Calculated properties

Q: What does SevenNet-0 (machine-learned potential) give for GeSi2 (space group C2/m, #12)?
A: The volume per atom is 21.4 Å³/atom.